Calculated properties

ZrVAs (I4/mmm) / r²SCAN / σ_abs/V for a small spherical nanoparticle in water at λ = 400–700 nm 15 μm²/μm³ / σ_abs/V for a small spherical nanoparticle in water at λ = 700–1350 nm 4.5 μm²/μm³
ScHfZn (I4mm) / r²SCAN / σ_abs/V for a small spherical nanoparticle in water at λ = 400–700 nm 15 μm²/μm³ / σ_abs/V for a small spherical nanoparticle in water at λ = 700–1350 nm 6.0 μm²/μm³
Ag₆AuBi (P-6m2) / r²SCAN / σ_abs/V for a small spherical nanoparticle in water at λ = 400–700 nm 18 μm²/μm³ / σ_abs/V for a small spherical nanoparticle in water at λ = 700–1350 nm 3.1 μm²/μm³
La₂CoGa₁₀ (I4/mmm) / r²SCAN / σ_abs/V for a small spherical nanoparticle in water at λ = 400–700 nm 12 μm²/μm³ / σ_abs/V for a small spherical nanoparticle in water at λ = 700–1350 nm 3.7 μm²/μm³
Fe2RhAu (I4/mmm) / r²SCAN / σ_abs/V for a small spherical nanoparticle in water at λ = 400–700 nm 13 μm²/μm³ / σ_abs/V for a small spherical nanoparticle in water at λ = 700–1350 nm 5.1 μm²/μm³
LaMg₆Sn₆ (Immm) / r²SCAN / σ_abs/V for a small spherical nanoparticle in water at λ = 400–700 nm 11 μm²/μm³ / σ_abs/V for a small spherical nanoparticle in water at λ = 700–1350 nm 3.6 μm²/μm³
La3Pd2Ge4 (C2/m) / r²SCAN / σ_abs/V for a small spherical nanoparticle in water at λ = 400–700 nm 16 μm²/μm³ / σ_abs/V for a small spherical nanoparticle in water at λ = 700–1350 nm 6.5 μm²/μm³
Ba₂Cu₂AsP (P-6m2) / r²SCAN / σ_abs/V for a small spherical nanoparticle in water at λ = 400–700 nm 13 μm²/μm³ / σ_abs/V for a small spherical nanoparticle in water at λ = 700–1350 nm 1.2 μm²/μm³
Th4P3S (R-3m) / r²SCAN / σ_abs/V for a small spherical nanoparticle in water at λ = 400–700 nm 25 μm²/μm³ / σ_abs/V for a small spherical nanoparticle in water at λ = 700–1350 nm 11 μm²/μm³
YSc₃Pd₄ (P4/mmm) / r²SCAN / σ_abs/V for a small spherical nanoparticle in water at λ = 400–700 nm 32 μm²/μm³ / σ_abs/V for a small spherical nanoparticle in water at λ = 700–1350 nm 6.7 μm²/μm³
HgGaBr (P3m1) / r2SCAN+rVV10 / σ_abs/V for a small spherical nanoparticle in water at λ = 400–700 nm 5.5 μm²/μm³ / σ_abs/V for a small spherical nanoparticle in water at λ = 700–1350 nm 0.39 μm²/μm³
Mg₆Rh₂Ag (P4₂/mnm) / r²SCAN / σ_abs/V for a small spherical nanoparticle in water at λ = 400–700 nm 21 μm²/μm³ / σ_abs/V for a small spherical nanoparticle in water at λ = 700–1350 nm 4.8 μm²/μm³